Q: What does optB88-vdW give for CaCdPd (001) in No. 62 (8.4 Å slab)?
A: The electron work function is 3.15 eV.

Task: estimate the HSEsol result for substitutional Zr on the vanadium site in A15 IrV3 in No. 223 (1 out of 24).
Answer: D(E) averaged from about 0.4 eV below to about 0.4 eV above EF 0.415 states/eV per atom

Q: What does r²SCAN give for MoP2V in No. 164?
A: The D(E) averaged from about 0.2 eV below to about 0.2 eV above EF is 0.427 states/eV per atom and the average vF is 3.970 10⁵ m/s.

Q: What does MS0 give for the (001) surface of Ca2ScO3 in Immm (19.7 Å film)?
A: The D(E) averaged from about 0.2 eV below to about 0.2 eV above EF is 0.289 states/eV per atom.

Q: What does HSE06 give for Al9Ir3Mo4Pt3W5 in No. 1?
A: The ΔHf is -0.20 eV atom⁻¹.

Task: estimate the TM result for a sheet of BiCuSeTe in No. 166 (thickness of 2 layers).
Answer: E_vac − E_CBM 4.58 eV

Q: What does LDA give for BaCaPb2Sn4O12 in P4/mmm (remark: doubtful: it includes the strain energy of another functional's geometry)?
A: The ΔHf is -2.14 eV atom⁻¹.

Task: estimate the SOGGA result for substitutional Pt on the Pd site in Ba8CuPd3 in No. 166 (1 out of 6) (remark: doubtful: it includes the strain energy of another functional's geometry).
Answer: substitution energy -0.60 eV

Task: estimate the HSE06 result for B2CS in No. 122.
Answer: mean atomic volume 8.7 Å3/atom

Q: What does LDA give for a neutral Cu-on-Si antisite in Zr2Cu2GeSiSb2 in P-4m2 (32-atom cell)?
A: The D(E) averaged from about 0.4 eV below to about 0.4 eV above EF is 0.285 states/eV per atom.

Task: estimate the PBEsol result for Al2InIr3 in No. 123 (remark: without LO-TO splitting).
Answer: ω_max(Γ) 408 cm-1

Q: What does r²SCAN give for NiPTa (100) in No. 62 (6.0 Å slab)?
A: The electron work function is 4.98 eV.

Task: estimate the r²SCAN+SOC result for the (110) surface of Heusler TiPd2Al in Fm-3m (15.3 Å film) (remark: doubtful: it includes the strain energy of another functional's geometry).
Answer: surface energy 1.58 J/m²

Task: estimate the HSE06 result for neutral antisite Ta on the W sublattice in HfSi2TaW2 in No. 42 (simulation box of 36 atoms).
Answer: D(E) averaged from about 0.4 eV below to about 0.4 eV above EF 0.507 states/eV per atom

Q: What does vdW-DF-C09 give for Mo3NZn2 in No. 213 (remark: doubtful: it includes the strain energy of another functional's geometry)?
A: The ΔHf is -0.33 eV atom⁻¹.

Task: estimate the HSE06 result for the (100) surface of Pt2ZnGa2 in P4/mbm (6.9 Å film).
Answer: electron work function 4.65 eV